Computed values

## (101) surface of α-cristobalite SiO2 with 4.9 Q³ silanols per nm², reaction O-GaMe2* + AcOH → O-GaMe(OAc)* + CH4 (co-reactant's ligand exchange; following O-H* + GaMe3 → O-GaMe2* + CH4; the grafted Ga is bonded to one O and one OH of the surface), simulation cell of area 1.63 nm²
transition-state theory on HSE06-D3(BJ)//r²SCAN+rVV10 results
remark: r2SCAN+rVV10 missed its lab check on barriers
lg(k/s⁻¹) for passage over the barrier from the adsorbed state at 400 °C: 7.4